Q: What does LDA on r²SCAN+rVV10 geometries give for a suspended 6-cation-layer-thick TiO2 membrane cut parallel to the (101) plane of anatase (I41/amd) (2×1 cell, bare, 1 Ca_Ti + 1 V_O per 39 Å² cell, dopants in the second cation layer) (remark: not checked against measurements)?
A: The solution energy (taking up rock-salt CaO and giving off rutile TiO2) is 1.362 eV per Ca and the change on doping in the vacuum-level step (face near the dopants minus far face) is -0.03 eV.